polar orthorhombic Hf0.5Zr0.5O2 (space group 29) with cation-site Fe at 6.25% and compensating O vacancies on 1.56% of the O sublattice (stress-free, single Hf15Zr15Fe2O63 special quasirandom structure, collective polarization reversal through the nonpolar tetragonal intermediate) was studied in r²SCAN (remark: not checked against measurements; the tetragonal structure is distorted), where its switching barrier equals 45.2 meV per formula unit, its energy of the reversed state relative to the start, with the dopants left in place equals 8.5 meV per formula unit and its spontaneous polarization (half the charge switched along c) equals 47.2 μC/cm².

the reaction MoO(OH)Br2* → MoO2Br2* + H* on Si-terminated tetragonal MoSi2(112) was studied in optB88-vdW//rev-vdW-DF2 (remark: the same calculation in rev-vdW-DF2 missed its lab check; the surface itself rearranges; the saddle is mainly another motion than the bond's breaking; further bonds break past the saddle), where its activation barrier from the adsorbed reactant equals 1.15 eV.

Within HSE, hydrogen in an interstitial position in germanium (spin-polarized, total moment 0 μB at charge state +1 and 1 μB at charge state 0) (remark: one charge is never the lowest (negative U)) is found to have a mass-weighted displacement ΔQ between the charge states (+1/0) of 0.88 amu^½ Å and a largest displacement of an atom between the charge states (+1/0) of 0.03 Å.

Within r2SCAN+rVV10, the etch step (*O)SiF3 + CF2(g) → SiF3-CF2-*O (CF2 inserting into the Si-O back bond; once the site has reacted with 1 HF) on α-quartz SiO2(0001) slab terminated with 9.7 fluorine atoms per nm² (cell area 1.44 nm²) is found to have a length of the new Si-C bond in the product of 1.92 Å and a length of the new O-C bond in the product of 1.34 Å.

Within scalar-relativistic LDA, an isolated neutral K–Ga atom pair (lowest state found, E(AB) − E(A) − E(B)) (remark: not checked against measurements) is found to have an interaction energy (0.5 Å apart) of 1116.5 eV, an interaction energy (0.6 Å apart) of 596.0 eV, an interaction energy (0.7 Å apart) of 344.4 eV, an interaction energy (0.8 Å apart) of 214.4 eV, an interaction energy (0.9 Å apart) of 140.0 eV and an interaction energy (1 Å apart) of 93.25 eV.

A Zn atom (bonded to 4 O; 3.75 Å from the defect) at an O vacancy (charge +2; the missing O was bonded to 1 In and 2 Zn; nearest metals In at 2.3 Å, Zn at 2.6 Å, Zn at 2.9 Å, Zn at 2.9 Å and Zn at 3.1 Å) in amorphous In-Ga-Zn-O (In:Ga:Zn = 1:3:6) was studied in HSE06 on r2SCAN geometries (remark: such values missed their lab check; a learned potential made the glass), where its quadrupole coupling C_Q of ⁶⁷Zn equals 17.5 MHz.

Within r2SCAN+rVV10 with HSE06 band edges, zirconium at the arsenic position in α-arsenic telluride (space group C2/m, no. 12) (4i site, CN = 6 (Te), d_avg = 2.87 Å, optimal growth limit for incorporation, with μ_Zr − μ_Zr(elemental) = -3.41 eV and μ_As − μ_As(elemental) = 0 eV) (remark: not checked against measurements) is found to have a formation energy with Fermi level at valence band top (charge +1) of 0.35 eV and a formation energy with Fermi level in mid gap of 0.73 eV.

Within r²SCAN, tetragonal SnO2 (P42/mnm) doped with 8.6×10²⁰ cm⁻³ F (1.56% of the O sites) (non-SOC calculation, ordered array of neutral impurities, host at its undoped r2SCAN lattice constants) (remark: not checked against measurements) is found to have a number of free electrons per dopant of 1.

Hydrogen in an interstitial position adjacent to phosphorus at the carbon position in 4H-silicon carbide (space group P6_3mc, no. 186) (4H polytype, charge 0, Cs symmetry, local vibrational mode: the 3rd highest of 3) was studied in r²SCAN, where its harmonic wavenumber equals 1340 cm-1 and its harmonic wavenumber (D in place of the defect's H) equals 998 cm-1.

Within PBE0-D3(BJ)//ωB97X-D3(BJ), Si(NH2)(g) dissociating to Si(g) and NH2(g) (remark: not checked against measurements) is found to have a bond dissociation energy at 0 K of 4.34 eV.

Within harmonic transition-state theory on r2SCAN+rVV10//rev-vdW-DF2, MoO(HCl)(NH2)Cl2_ads → MoO(NH2)Cl2_ads + HCl_ads on Mo2N(001) (β phase, Mo/N surface termination) (remark: the same calculation in rev-vdW-DF2 missed its lab check on barriers; the saddle is mainly another motion than the bond's breaking) is found to have a log10 of the forward rate constant in s⁻¹ (200 °C) of 5.6, a log10 of the forward rate constant in s⁻¹ (300 °C) of 7.1, a log10 of the forward rate constant in s⁻¹ (400 °C) of 8.2 and a log10 of the backward rate constant in s⁻¹ (300 °C, per site at unit coverages) of 6.1.

the Si-terminated fluorite CoSi2(111) / B20 CoSi(001) junction (stacking from bottom to top, 5:3 coincidence cell, strain ≤ 2.5%, close-packed rows rotated by 7° from one crystal to the next) was studied in r2SCAN + Landauer transport (remark: this method missed its lab check on sharp joins of pure metals; an idealized interface; sensitive to the cell, as the crystal has few channels), where its specific resistance equals 27.6 fΩ m², its mean electron reflection probability (incident from the lower CoSi2) equals 96.6 %, its mean electron reflection probability (incident from the upper CoSi) equals 61.0 % and its Landauer conductance per area equals 0.02853 ×10¹⁵ S/m².

Within HSE06 on r2SCAN geometries, an In atom (bonded to 5 O at 2.08 to 2.24 Å) in amorphous InGaZnO4 cooled from the melt at 270 K/ps (undefected host, quenched structure no. 8) (remark: such values missed their lab check, which had only other elements; a learned potential made the glass) is found to have a quadrupole coupling C_Q of ¹¹⁵In of 247 MHz.

N at the Ru(0001)/O-terminated α-quartz SiO2(0001) coincidence interface (1 solute per 0.82 nm², 13:4 surface unit cell match, twist angle 13.9°, SiO2 strain -0.9% and -0.9%) was studied in RPBE (remark: not checked against measurements; an idealized interface, with no sites tried inside the SiO2), where its segregation energy from an interstitial site in bulk Ru (negative if bound) (most stable site) equals -1.83 eV.

Within r²SCAN, the 13 O atoms (those within 4 Å of the defect) at an O vacancy holding two H (charge 0; as two H on metals; the missing O was bonded to 3 In and 1 Zn; nearest metals Zn at 1.9 Å, In at 2.1 Å, In at 2.2 Å, In at 2.7 Å and Zn at 3.2 Å) in In-Zn-O in the amorphous phase (In:Zn at. ratio 1:1) (remark: not checked against measurements; a learned potential made the glass) is found to have a mean initial-state O 1s binding-energy shift (relative to the same atoms without the defect) of -0.01 eV.

CO adsorbed on Al/Ni-terminated NiAl(110) (supercell area of 0.94 nm²) was studied in RPBE//rev-vdW-DF2 (remark: not checked against measurements; a forced packing, past saturation; lies above a mixture of thinner and denser layers in rev-vdW-DF2), where its mean adsorption energy per adsorbate (negative if bound) (13.8 per nm²) equals -0.14 eV.

Within r2SCAN ΔSCF on r2SCAN+rVV10 geometries, an F atom (bonded to Zr of the surface; F-surface Zr 2.20 Å) of reacted NF3 (split into NO (with O from the slab, with no bond to the surface) and 3 × F (on Zr)) on hydroxylated m-ZrO2(-111) at a bridging OH coverage of 4.5 nm⁻² (coverage = 0.75/nm2) (remark: its lab check passed, but had no case like this; other products may be lower; less sure, as electrons probably drifted into a level that the hole pulls down) is found to have a core-level F 1s binding energy (from the vacuum level of the adsorbate-free surface, calibrated to one measured line) of 688.76 eV.

interstitial O at the asymmetric 40.5° grain boundary (5 -14 3)/(-5 -13 6) (Σ23) in bcc Mo (site ranked 1 of 86 from the most stable by a learned potential, 0.66 solute atoms per nm²) was studied in RPBE (remark: not checked against measurements), where its segregation energy from its most stable site in bulk Mo (negative if bound) equals -2.33 eV.

Within r2SCAN+rVV10//rev-vdW-DF2, adsorbed CH3C(O)O on Rh(211) (remark: the same calculation in rev-vdW-DF2 missed its lab check; the slab's lower magnetic state isn't used) is found to have a formation energy (against CH4(g), H2O(g) and H2(g)) of 1.11 eV.

The reaction Ru(tmm)(CO)3 → Ru(CO)3* + tmm* (Ru(tmm)(CO)3 = tricarbonyl(trimethylenemethane)ruthenium) on bare C54-TiSi2(001) slab (surface cell area 1.57 nm²) was studied in RPBE//r2SCAN+rVV10 (remark: r2SCAN+rVV10 missed its lab check on barriers; from a constrained structure, not a true saddle; the slab has a lower form), where its activation barrier (from the adsorbed state) equals 0.24 eV and its transition-state energy (relative to the separated reactants) equals -0.32 eV.

A substitutional tin atom adjacent to a substitutional selenium atom in silicon (charge +2, atom: Sn with 3 Si at 2.53 Å and 1 Se at 2.74 Å, part of the defect) was studied in HSE06 ΔSCF on r2SCAN geometries (remark: such values missed their lab check, which had only other elements; one k-point can split like atoms by about 0.3 eV), where its core-level Sn 3d binding-energy shift (relative to Sn on Si's site at charge 0) equals 1.36 eV.

Within RPBE-D3//r2SCAN+rVV10, H2O on fluorinated cubic bixbyite Y2O3(111) at 9.3 F nm⁻² (molecular adsorbate, areal density 0.52 nm⁻²) (remark: not checked against measurements; one of several forms of this termination) is found to have an adsorption energy (negative if bound) of -0.72 eV.

Within ωB97X-D3(BJ), the product complex of the gas-phase ligand exchange MoBr4 + AlH(CH3)2 → MoHBr3 + Al(CH3)2Br (triplet) is found to have an entropy at 298 K and 1 bar relative to the separated reactants of -158.7 J/(mol K), a Br-Al distance (additional bond between the two reactants) of 2.49 Å, a Br-Al Mayer bond order (additional bond between the two reactants) of 0.49, a total Hirshfeld charge on the first reactant's atoms of 0.02 e and a net spin population on the first reactant's atoms of 1.98.

An O atom (neighbours Ga at 1.84 Å (which has 3 O), Ga at 1.89 Å (4 O), Ga at 2.04 Å (6 O); 2.95 Å from the defect) at an O vacancy holding one H (charge +1; as H on metal; the missing O was bonded to 1 In and 2 Ga; nearest metals Ga at 1.7 Å, In at 2.0 Å, Ga at 2.8 Å, Ga at 2.9 Å and Ga at 3.3 Å) in amorphous In-Ga-Zn-O (In:Ga:Zn = 2:3:1) was studied in r²SCAN (remark: such values missed their lab check; a learned potential made the glass), where its quadrupole coupling C_Q of ¹⁷O equals 5.43 MHz and its field-gradient asymmetry η equals 0.27.

Within r2SCAN ΔSCF on r2SCAN+rVV10 geometries, a Cl atom (bonded to B) of intact adsorbed BCl3 on clean RuAl(110) slab (coverage = 1.00/nm2) (remark: not checked against measurements; at best metastable, as a reacted form is lower; a charge-transfer final state, so the main line may lie higher) is found to have a core-level Cl 2p3/2 binding-energy shift (relative to Cl bonded to B in gaseous BCl3, after adding the adsorbate-free surface's work function) of -1.37 eV and a final-state (screening) part of the Cl 2p3/2 shift (relative to Cl bonded to B in gaseous BCl3, after adding the adsorbate-free surface's work function) of -2.31 eV.

Carbon in an interstitial position in orthorhombic Cu3Al (space group Pmmn, no. 59) (axes labelled so that a is shorter than b) was studied in RPBE (remark: not checked against measurements), where its formation energy relative to that of C's most stable site (extreme Cu-rich limit, where a native defect costs no energy) equals 0.00 eV, its formation energy relative to that of C's most stable site (extreme Al-rich limit, where a native defect costs no energy) equals 0.00 eV and its formation energy relative to that of C's most stable site (chemical potentials midway between their two extremes) equals 0.00 eV.

Within HSE, F_i in a-In2O3 (site where it relaxes to a fluoride ion in charge state -1, F coordinated to two In atoms at 2.20 and 2.31 Å, EF at the CBM, relative to ½F2) (remark: a learned potential made the glass; not checked against measurements; one site in one model) is found to have a formation energy (charge -1) of -2.81 eV.

gaseous Mo(SiH2F)F4 was studied in ωB97M-V//ωB97X-D3(BJ), where its ground-state spin multiplicity equals 2.

An In atom (with a share of the trapped electrons; neighbours O at 2.15, 2.21, 2.24 and 2.62 Å; nearest metal Zn at 2.62 Å; 3.01 Å from the defect) at interstitial H (charge -1; as a hydroxyl; nearest metals Zn at 2.3 Å, Zn at 2.6 Å, Zn at 2.6 Å, Zn at 2.6 Å and Zn at 2.7 Å) in In-Zn-O in the amorphous phase (In:Zn at. ratio 1:2) was studied in LAK ΔSCF on r2SCAN geometries (remark: not checked against measurements; a learned potential made the glass; it may ionize in a larger cell; metals trap two of the electrons, and in HSE06 such forms are almost never as stable as charge +1; without the cell's charged background, about 0.2 eV higher per unit of positive charge), where its core-level In 3d binding-energy shift (relative to its element's mean in the defect-free film) equals -0.33 eV.

A Ga atom (with a share of the trapped electrons; neighbours O at 1.87, 1.87 and 1.88 Å; nearest metal Ga at 2.38 Å; 4.71 Å from the defect) at interstitial H (charge -1; as a hydroxyl; nearest metals Ga at 2.4 Å, Ga at 2.4 Å, Ga at 2.8 Å, Ga at 3.0 Å and Ga at 3.3 Å) in a-Ga2O3 was studied in HSE06 on r2SCAN geometries (remark: such values missed their lab check; a learned potential made the glass; metals trap two of the electrons, and in HSE06 such forms are almost never as stable as charge +1; includes a lasting rearrangement of the glass), where its quadrupole coupling C_Q of ⁷¹Ga equals -24.2 MHz and its field-gradient asymmetry η equals 0.45.

Within optB88-vdW//rev-vdW-DF2, the decomposition of adsorbed SiIN(C(CH3)(NCH3))(CH3) to adsorbed SiN(C(CH3)(NCH3))(CH3) and an adsorbed iodine atom on the silicon-terminated (111) surface of CoSi2 (remark: the same calculation in rev-vdW-DF2 missed its lab check) is found to have an activation barrier from the adsorbed reactant of 0.77 eV.

Within PBEsol on r2SCAN geometries, Sb on Al's site at the prismatic stacking fault on (11-20) in hexagonal aluminum nitride (space group P6_3mc, no. 186) (R = 1/2[1-101], q = 0) (remark: not checked against measurements) is found to have a segregation energy (on the site nearest the fault plane, negative if bound) of -1.429 eV.